DFT results

With TASK, we obtain for a sheet of AsSBr (space group P2₁/m, no. 11) (3 layers) an ionization potential of 6.37 eV.
Calculations on a (010)-oriented surface of ZnGaSnSb₃ (space group Imm2, no. 44) (8.9 Å film) with GGA-PBEsol yield an ionization potential of 4.50 eV.
With r²SCAN+D3(BJ), we obtain for a (010)-oriented surface of Ga₃AlBAs₅ (space group Cm, no. 8) (7.7 Å film) an ionization potential of 5.25 eV.
Calculations on a (110)-oriented surface of SrCaMgP₂ (space group Cmc2₁, no. 36) (8.2 Å film) with rev-vdW-DF2 yield an ionization potential of 3.25 eV.
With r²SCAN, we obtain for a (110)-oriented surface of ordered FrBr₀.₄I₀.₆ (space group C2/m, no. 12) (15.2 Å film) an ionization potential of 5.29 eV.
Calculations on a sheet of InNbO₃ (space group R3̄, no. 148) (2 layers) with HSE yield an ionization potential of 4.43 eV.
Calculations on the (100) surface of MgSnN2 (space group Pna21) (14.8 Å film) with MS2 yield an ionization potential of 4.77 eV.
Calculations on a (100)-oriented surface of MgSnFeF₆ (space group C2, no. 5) (10.5 Å film) with r²SCAN yield an ionization potential of 4.12 eV.
With HSE03, we obtain for a (001)-oriented surface of CaBi₂O₄ (space group C2/m, no. 12) (18.3 Å film) an ionization potential of 6.15 eV.
Calculations on a sheet of Mo2SSeTe2 (space group C2/m) (2 layers) with r²SCAN+D3(BJ) yield an ionization potential of 4.08 eV.
With HLE17, we obtain for a sheet of aluminium selenide (Al₂Se₃) (space group P3m1, no. 156) (2 layers) (remark: doubtful) an ionization potential of 8.09 eV.
Calculations on a (001) film of NbGaF₆ (about 13 Å thick (on the ordered crystal's own axes), with Cl for the outermost F) with HSE yield an ionization potential of 7.78 eV.
With r²SCAN, we obtain for a (112̄0)-oriented surface of ZnHfN₂ (space group R3̄m, no. 166) (6.6 Å film) an ionization potential of 4.60 eV.
Calculations on a (100)-oriented surface of H₂MnOCl₂ (space group Pnma, no. 62) (4.4 Å film) with N12 yield an ionization potential of 5.35 eV.
Calculations on the (100) surface of YAgS2 (space group P2/m) (19.4 Å film) with HSE yield an ionization potential of 5.48 eV.
Calculations on a (001)-oriented surface of perovskite NaCoF₃ (10.7 Å film) with HSE (remark: not the ground state) yield an ionization potential of 6.75 eV.
Calculations on a (112̄0)-oriented surface of zirconium(IV) nitride (Zr₃N₄) (space group R3̄m, no. 166) (3.4 Å film) with GGA-PBEsol yield an ionization potential of 4.22 eV.
With PBEsol+D3(BJ), we obtain for a sheet of MgSn2O3 (space group Pmmn) (2 layers) an ionization potential of 4.27 eV.
Calculations on a (001)-oriented surface of Ba₃SiO (space group Pnma, no. 62) (3.7 Å film) with HISS yield an ionization potential of 2.16 eV.
With HSEsol, we obtain for a (110) film of CdSnSb₂ (about 14 Å thick, with As for the outermost Sb) an ionization potential of 4.96 eV.
With GGA-PBEsol, we obtain for the neutral V_W defect in a sheet of WMoS₂Te₂ (36-atom cell) (remark: doubtful) an ionization potential of 4.31 eV.
Calculations on the (001) surface of Na4UO5 (space group I4/m) (6.9 Å film) with r²SCAN yield an ionization potential of 4.12 eV.
Calculations on the (010) surface of GeSi5 (space group P21/m) (5.8 Å film, hydrogen-capped) with mBEEF yield an ionization potential of 5.30 eV.
Calculations on a (010)-oriented surface of InGa₂BAs₄ (space group Cm, no. 8) (7.8 Å film) with r²SCAN yield an ionization potential of 5.21 eV.
Calculations on a sheet of AcSbOSe2 (space group P4/nmm) (1 layer) with LDA yield an ionization potential of 5.17 eV.
Calculations on a (100)-oriented surface of Ag₂SnSTe₂ (space group Cmc2₁, no. 36) (19.9 Å film) with TASK yield an ionization potential of 5.06 eV.
Calculations on the (110) surface of BaCrO4 (space group I41/amd) (5.6 Å film) with SCAN+rVV10 yield an ionization potential of 7.08 eV.
With HSE, we obtain for a (001)-oriented surface of monazite-type lead selenate (3.5 Å film) an ionization potential of 8.22 eV.
With r²SCAN, we obtain for the (100) surface of KGeNO (space group Pca21) (8.6 Å film) an ionization potential of 4.87 eV.
Calculations on a sheet of Ti2SnPtSe8 (space group C2/m) (1 layer) with r²SCAN+D3(BJ) yield an ionization potential of 5.60 eV.
With r²SCAN+D3(BJ)-ATM, we obtain for a (100)-oriented surface of AlBiO₄ (space group Cmmm, no. 65) (6.5 Å film) an ionization potential of 7.50 eV.
With MS0, we obtain for a (001)-oriented surface of TlO₄Br (space group Pnma, no. 62) (3.8 Å film) an ionization potential of 7.80 eV.